DFT results

crystal, space group, system, method, remark, result, measured
tetragonal FeHfGe, #139, "(100) surface, thickness t = 7.5 Å", DFT-PBEsol, -, mean distance to the nearest neighbour 2.518 Å; distance between the film's outermost nuclei 6.134 Å; shortest distance between two atoms 2.428 Å, -
MnCr2GeS6, R3, "Sb substituting for S (site 2 of 2), 1 in 18", DFT-HSE06, -, net spin moment of the cell 28.89 μB; largest spin moment on one atom 4.040 μB, -
rhombohedral CuAu2Sr, #166, "(10-10) surface, thickness t = 6.4 Å", r²SCAN+SOC, -, work function 3.71 eV, -
tetragonal NiFe2As, #139, "(100) surface, thickness t = 7.0 Å", TM, -, magnetic moment 1.46 μB/atom, -
BaAg5Ga2, Immm, "(010) surface, 11.3 Å film", WC, doubtful, density of states within about 0.2 eV of the Fermi level 0.526 states/eV per atom, -
monoclinic InPd2Sb, #14, "(100) surface, thickness t = 7.9 Å", DFT-r2SCAN, -, surface energy 1.14 J/m2, -
minium (trilead tetraoxide), -, "Cr substituting for Pb (CrPb) (6-fold site), on 1 of 12 sublattice sites", MS1, -, calculated widest gap near the Fermi level 0.467 eV; calculated gap between filled and empty levels 0.218 eV, "undoped Pb3O4 (red lead, P42/mbc): band gap 2.14 eV"
monoclinic Ta2TiC2, #15, "(110) surface, thickness t = 8.8 Å", DFT-HSE06, doubtful: it includes the strain energy of another functional's geometry, surface energy 3.57 J/m2, -
orthorhombic CoVSi, #62, "(001) surface, thickness t = 6.8 Å", BLYP, doubtful: it includes the strain energy of another functional's geometry, surface energy 2.31 J/m2, -
orthorhombic NiCo3Fe4B4, #38, "neutral vacancy on the B sublattice (VB), periodic cell with 36 atoms", DFT-HSE06, "doubtful: the cells may be in different spin or electronic states, so their differences needn't come from the stated change", density of states within about 0.4 eV of the Fermi level 0.255 states/eV per atom; spin polarisation near the Fermi level -19.60 %; net spin moment of the cell 48.18 μB; largest spin moment on one atom 3.040 μB, -
tetragonal Rh2LaSi2N, #139, "(100) surface, thickness t = 4.0 Å", HSE12s, -, work function 4.17 eV, -
tetragonal Zn4CaGe3, #123, -, DFT-PBEsol, -, density of states within about 0.4 eV of the Fermi level 0.209 states/eV per atom, -
trigonal CuAg3Co2, #156, -, SevenNet-0 (machine-learned potential), -, bulk modulus 119 GPa, -
orthorhombic NiNbGe, #62, "(100) surface, thickness t = 12.5 Å", vdW-DF3-opt1, -, density of states within about 0.2 eV of the Fermi level 0.868 states/eV per atom, -
orthorhombic ordered BaSe0.8Te0.2, #71, -, DFT (LDA), -, calculated band gap 1.65 eV, -
tetragonal FeNi3, #123, "(110) surface, thickness t = 7.0 Å", DFT-PBEsol, -, density of states within about 0.2 eV of the Fermi level 1.319 states/eV per atom; spin polarisation near the Fermi level -67.94 %; largest spin moment on one atom 3.004 μB, -